Simulation summary

amorphous oxide of Ga and Zn in the atomic ratio 2:1, Ga atom (bonded to 5 O at 1.87 to 2.03 Å), quenched, defect-free, sample ID 8
functional: HSE06 on r2SCAN geometries
remark: such values missed their lab check; a learned potential made the glass
⁷¹Ga QCC (C_Q): -10.1 MHz

amorphous phase of InGaZnO4 (3 K/ps quench), Ga atom (bonded to 4 O; 2.44 Å from the defect) at an O vacancy (charge 0; the missing O was bonded to 2 In and 1 Ga; nearest metals In at 1.4 Å, In at 2.3 Å, Ga at 2.4 Å, In at 3.1 Å and Zn at 3.2 Å)
functional: r2SCAN meta-GGA
remark: such values missed their lab check; a learned potential made the glass
⁷¹Ga QCC (C_Q): -28.6 MHz
quadrupolar asymmetry parameter ηQ: 0.82

amorphous oxide of In and Ga in the atomic ratio 1:5, Ga atom (bonded to 4 O at 1.83 to 1.91 Å), quenched, defect-free, sample ID 4
functional: r2SCAN meta-GGA
remark: such values missed their lab check; a learned potential made the glass
⁷¹Ga QCC (C_Q): -18.4 MHz
quadrupolar asymmetry parameter ηQ: 0.62

amorphous In-Ga-Zn-O (In:Ga:Zn = 2:1:3), Ga atom (bonded to 5 O; 3.07 Å from the defect) at an O vacancy (charge +2; the missing O was bonded to 3 In and 1 Ga; nearest metals In at 2.2 Å, In at 2.3 Å, In at 2.5 Å, Ga at 2.6 Å and Ga at 3.1 Å)
functional: LAK on r2SCAN geometries
remark: such values missed their lab check; a learned potential made the glass
⁷¹Ga QCC (C_Q): 6.4 MHz

amorphous oxide of Ga and Zn in the atomic ratio 1:2, Ga atom (bonded to 4 O; 3.92 Å from the defect) at an O vacancy holding one H (charge +1; as H on metal; the missing O was bonded to 1 Ga and 3 Zn; nearest metals Ga at 1.8 Å, Zn at 2.3 Å, Zn at 2.4 Å, Zn at 2.5 Å and Zn at 3.6 Å)
functional: LAK on r2SCAN geometries
remark: such values missed their lab check; a learned potential made the glass
⁷¹Ga QCC (C_Q): -9.7 MHz

amorphous In-Ga-Zn oxide (In:Ga:Zn = 2:3:1), Ga atom (bonded to 4 O at 1.82 to 1.89 Å) (the lower in coupling of 2 such), defect-free, quenched sample 7
functional: HSE06 on r2SCAN geometries
remark: such values missed their lab check; a learned potential made the glass
⁷¹Ga QCC (C_Q): 15.8 MHz

amorphous In-Ga-Zn-O (In:Ga:Zn = 3:2:1), Ga atom (bonded to 5 O; 3.98 Å from the defect) at an O vacancy (charge 0; the missing O was bonded to 1 In and 2 Ga; nearest metals Ga at 1.5 Å, Ga at 1.7 Å, In at 2.7 Å, Ga at 3.3 Å and Zn at 3.6 Å)
functional: HSE06 on r2SCAN geometries
remark: such values missed their lab check; a learned potential made the glass
⁷¹Ga QCC (C_Q): 19.6 MHz

amorphous oxide of Ga and Zn in the atomic ratio 1:1, Ga atom (bonded to 4 O; 2.65 Å from the defect) at interstitial H (charge +1; as a hydroxyl; nearest metals Zn at 2.2 Å, Zn at 2.5 Å, Ga at 2.7 Å, Zn at 2.7 Å and Ga at 2.8 Å)
functional: LAK on r2SCAN geometries
remark: such values missed their lab check; a learned potential made the glass; includes a lasting rearrangement of the glass
⁷¹Ga QCC (C_Q): -24.8 MHz

amorphous oxide of Ga and Zn in the atomic ratio 5:1, Ga atom (bonded to 4 O; 2.63 Å from the defect) at interstitial H (charge -1; as a hydroxyl; nearest metals Ga at 2.4 Å, Ga at 2.5 Å, Ga at 2.6 Å, Ga at 3.1 Å and Ga at 3.2 Å)
functional: HSE06 on r2SCAN geometries
remark: such values missed their lab check; a learned potential made the glass; metals trap two of the electrons; includes a lasting rearrangement of the glass
⁷¹Ga QCC (C_Q): 18.9 MHz

amorphous In-Ga-Zn-O (In:Ga:Zn = 1:4:1), Ga atom (neighbours O at 1.89, 1.93, 1.95, 2.01 and 2.28 Å; H at 1.77 Å; nearest metal Ga at 2.97 Å; 1.77 Å from the defect) at interstitial H (charge -1; as H on metal; nearest metals Ga at 1.8 Å, In at 1.9 Å, Ga at 2.2 Å, Ga at 3.2 Å and Ga at 3.3 Å)
functional: LAK on r2SCAN geometries
remark: such values missed their lab check; a learned potential made the glass; usually not the lowest form at this charge; includes a lasting rearrangement of the glass
⁷¹Ga QCC (C_Q): 17.0 MHz
quadrupolar asymmetry parameter ηQ: 0.45

amorphous Ga2O3, Ga atom (bonded to 4 O; 2.32 Å from the defect) at interstitial H (charge -1; as a hydroxyl; nearest metals Ga at 2.3 Å, Ga at 2.3 Å, Ga at 2.4 Å, Ga at 2.5 Å and Ga at 2.9 Å)
functional: LAK on r2SCAN geometries
remark: such values missed their lab check; a learned potential made the glass; metals trap two of the electrons; includes a lasting rearrangement of the glass
⁷¹Ga QCC (C_Q): -28.1 MHz

amorphous In-Ga oxide (In:Ga = 3:1), Ga atom (neighbours O at 1.89, 1.91, 1.94 and 2.05 Å; H at 1.65 Å; nearest metal In at 3.15 Å; 1.65 Å from the defect) at an O vacancy holding two H (charge 0; as two H on metals; the missing O was bonded to 3 In and 1 Ga; nearest metals Ga at 2.1 Å, In at 2.2 Å, In at 2.2 Å, In at 2.3 Å and In at 3.6 Å)
functional: LAK on r2SCAN geometries
remark: such values missed their lab check; a learned potential made the glass
⁷¹Ga QCC (C_Q): -18.2 MHz
quadrupolar asymmetry parameter ηQ: 0.77